Computed values

Compound & Symmetry & Case & Functional & Result \\
\hline
HfZrTa$_{2}$Se$_{8}$ & #8 & - & HSE12s & average DOS within approximately ±0.4 eV of the Fermi level 0.327 states/eV per atom \\
CdSnSb$_{2}$ & - & (110)-cut slab, around 14 angstroms thick, outermost antimony swapped out for bismuth & HSE & calculated E$_{g}$ 0.6 eV \\